First-principles data

aqueous cleavage of the Ga-O bond of [Ga(OH)3-OSi(OH)3]⁻ (a cluster model of a silicate of Ga) by acid hydrolysis with H3O⁺, 1 M etchant, +3 explicit H2O, hydrolytic cleavage
functional: ωB97M-V/SMD//B3LYP-D4
remark: this method missed its lab check; includes the metal's uptake of water; the metal may hold too few waters; forms with a further bridge, which can be much lower, were left out
electronic energy change on forming the reactant complex from the isolated reactants: -105.4 kJ/mol
electronic energy of the Ga–O bond-breaking TS with respect to the isolated reactants: -67.4 kJ/mol
electronic energy of the post-reactive complex measured from the reactants at infinite separation: -85.4 kJ/mol

aqueous oxidation of the Ge-Ge bond of Ge(SiH3)2(OH)-GeH3 (a cluster model of SiGe) by HO2⁻, one-step oxidation, [etchant] = 1 M, 3 extra explicit H2O
functional: ωB97M-V/SMD//B3LYP-D4
remark: this method missed its lab check
electronic energy change on forming the reactant complex from the isolated reactants: -45.7 kJ/mol
electronic energy of the transition state relative to the separated reactants (2 Ge-O bonds form, Ge-Ge breaks, O-O breaks and H transfer): 22.9 kJ/mol
electronic energy of the post-reactive complex measured from the reactants at infinite separation: -405.6 kJ/mol

the aqueous cleavage of the Si-O bond of SiH2(OH)-OSiH3 (a cluster model of hydrogen silsesquioxane) by acid hydrolysis with H3O⁺, 3 further explicit waters, etchant at 1 mol/L, associative path
functional: ωB97M-V/SMD//B3LYP-D4
remark: this method missed its lab check; probably too high, as the hydronium must stay beside the bond
electronic energy change on forming the reactant complex from the isolated reactants: -30.4 kJ/mol
electronic energy ΔE of transition state 1 (hydrogen transfer and Si–O bond formation) referenced to the free reactants: 14.0 kJ/mol
E_el(adduct intermediate) − E_el(separated reactants): 13.7 kJ/mol
ΔE(TS2, Si–O cleavage + H transfer) vs. separated reactants: 18.3 kJ/mol
electronic energy of the post-reactive complex measured from the reactants at infinite separation: -17.9 kJ/mol

Si–Si bond rupture in aqueous medium with HF as the etching species (silicon represented by the cluster SiH2(SiH3)–SiH3), no further explicit waters, etchant at 1 mol/L, direct path with no adduct
functional: ωB97M-V/SMD//B3LYP-D4
remark: this method missed its lab check
electronic energy change on forming the reactant complex from the isolated reactants: -5.5 kJ/mol
electronic energy of the transition state relative to the separated reactants (Si-F forms, Si-Si breaks and H transfer): 160.3 kJ/mol
electronic energy of the post-reactive complex measured from the reactants at infinite separation: -108.6 kJ/mol

aqueous cleavage of the Ge-H bond of GeH(GeH3)2-H (a cluster model of germanium) by acid hydrolysis with H3O⁺, microsolvated by 3 additional H2O, c(etchant) = 1 mol/L, direct path without an adduct
functional: ωB97M-V/SMD//B3LYP-D4
remark: this method missed its lab check
electronic energy change on forming the reactant complex from the isolated reactants: -27.8 kJ/mol
electronic energy of the transition state relative to the separated reactants (Ge-O forms, Ge-H breaks and 2 H transfers): 87.2 kJ/mol
electronic energy of the post-reactive complex measured from the reactants at infinite separation: -13.9 kJ/mol

aqueous oxidation of the Si-Si bond of SiH2(OH)-Si(SiH3)(GeH3)2 (a cluster model of SiGe) by HO2⁻, extra explicit H2O: 3, etchant: 1 mol/L, reaction type: multistep oxidation
functional: ωB97M-V/SMD//B3LYP-D4
remark: this method missed its lab check
electronic energy change on forming the reactant complex from the isolated reactants: -74.0 kJ/mol
electronic energy of transition state 1 (silicon–oxygen bond formation) referenced to the infinitely separated reactants: -47.9 kJ/mol
E_el(adduct intermediate) − E_el(separated reactants): -77.9 kJ/mol
electronic energy of the second transition state relative to the separated reactants (Si-O forms, Si-Si breaks, O-O breaks and H transfer): -47.5 kJ/mol
electronic energy of the post-reactive complex measured from the reactants at infinite separation: -574.5 kJ/mol

aqueous cleavage of the Si-N bond of SiF-NH at a corner of the cage Si4(NH)6, whose other corners bear H (a cluster model of silicon nitride) by water, in neat water with 3 additional explicit waters, associative route
functional: ωB97M-V/SMD//B3LYP-D4
remark: this method missed its lab check
electronic energy change on forming the reactant complex from the isolated reactants: -35.1 kJ/mol
relative electronic energy of TS1 (Si–O formation and 3 H transfers, separated reactants taken as zero): 28.6 kJ/mol
electronic energy of the first intermediate (adduct) relative to the separated reactants: -87.5 kJ/mol
electronic energy of the second reaction intermediate (adduct) measured from the reactants at infinite separation: -87.6 kJ/mol
electronic energy of the second transition state (Si–N bond breaking) with respect to the isolated reactants: -83.7 kJ/mol
electronic energy of the post-reactive complex measured from the reactants at infinite separation: -148.0 kJ/mol

the aqueous cleavage of the Si-Ge bond of SiH2(GeH3)-GeH3 (a cluster model of SiGe) by F⁻ with NH4⁺, 3 further explicit waters, etchant at 1 mol/L, its parts already together, direct path with no adduct
functional: ωB97M-V/SMD//B3LYP-D4
remark: this method missed its lab check
electronic energy change on forming the reactant complex from the isolated reactants: -27.3 kJ/mol
electronic energy of the first intermediate relative to the separated reactants (with the bond broken and a new group on the center): 13.9 kJ/mol
INT2 electronic energy relative to infinitely separated reactants (bond broken, new substituent on the central atom): 12.7 kJ/mol
E_elec(TS3, H transfer) − ΣE_elec(isolated reactants): 36.1 kJ/mol
electronic energy of the post-reactive complex measured from the reactants at infinite separation: -69.9 kJ/mol